| Crystal | Case | Method | Remark | Reaction energy (to the separated products) [eV] | Reaction energy (to the separated products, at the best site found) [eV] | Reaction energy (to the adsorbed products, before desorption) [eV] | Desorption energy of the gaseous product [eV] |
|---|---|---|---|---|---|---|---|
| amorphous SiO2 surface with 4.1 OH groups per square nanometer | reaction O-H* + O-InEt2* → (O)2InEt* + C2H6 (later ligand exchange; following O-H* + InEt3 → O-InEt2* + C2H6; the grafted In is bonded to one O and one OH of the surface), cell area 1.45 nm² | r2SCAN+rVV10 | not checked against measurements; one patch of a glass that a learned potential made | 0.09 | -0.01 | -0.23 | 0.32 |